Calculated properties

| Crystal | Space group | System | Functional | Remark | Substitution energy [eV] |
|---|---|---|---|---|---|
| AlCu | P-1 | Pb substituting for Al (next to 5 Al and 6 Cu), 1 in 15 | PET-MAD-S 1.6 (machine-learned potential) | - | 1.55 |
| HfTiB4 (hafnium titanium boride) | P6/mmm, hexagonal | Ti-site vanadium, 1 out of 4 | r2SCAN | - | 1.22 |
| AcN (actinium nitride) | P63mc, hexagonal | N-site Ge (Ge_N), 1 out of 24 | LDA | doubtful: it includes the strain energy of another functional's geometry | 3.04 |
| Sn2GeSi3N8 | Pm, monoclinic | Si-site Sb (Sb_Si) (site 3 of 3), 1 out of 6 | MACE-MPA-0 (machine-learned potential) | - | 3.99 |
| Mg4H7F | Amm2 | Ag substituting for Mg (site 1 of 3), 1 in 8 | r2SCAN | doubtful: it includes the strain energy of another functional's geometry | 3.94 |
| InGaAl2N4 (indium gallium aluminum nitride) | P-42m, tetragonal | Ga-site Pb (Pb_Ga), 1 out of 4 | SevenNet-0 (machine-learned potential) | - | 3.12 |
| CuZnO2 (copper zinc oxide) | P3m1, trigonal | O-site F (F_O) (site 2 of 6), 1 out of 18 | PBEsol | - | -1.26 |
| hcp Ir | P63/mmc, hexagonal | substitutional Au impurity (Au_Ir), 1 out of 36 | r2SCAN | doubtful: it includes the strain energy of another functional's geometry | 1.41 |
| 2H-MoS2 | P63/mmc, hexagonal | Mo-site Fe (Fe_Mo), 1 out of 8 | PBE | doubtful: it includes the strain energy of another functional's geometry | 2.84 |
| Sb4Se3Te3 | P-1, triclinic | Se-site Bi (Bi_Se) (6-fold site), 1 out of 9 | PBE+D3(BJ) | - | 1.33 |
| ZrNbO4 | P-4m2 | Y substituting for Zr, 1 in 4 | PET-OMat-S (machine-learned potential) | - | -1.19 |
| MgCdZn2O4 | Amm2 | Sn substituting for Cd, 1 in 4 | PBEsol+D3 | doubtful: it includes the strain energy of another functional's geometry | -0.60 |
| Ca3TiCBi2 | P-6m2 | S substituting for Bi, 1 in 8 | PBE | doubtful | -1.48 |
| pyrargyrite (Ag3SbS3) | R3c | Sn substituting for Sb, 1 in 6 | PBEsol | doubtful: it includes the strain energy of another functional's geometry | -0.09 |
| Li2InAlS4 (lithium indium aluminum sulfide) | I-4, tetragonal | In-site Ga (Ga_In), 1 out of 4 | PBE+D3(BJ) | - | -0.34 |
| Hf2ZrS2Se4 | - | Sc substituting for Hf (next to 1 S and 5 Se) in a sheet, 1 in 6 | r2SCAN | doubtful: it includes the strain energy of another functional's geometry | 0.35 |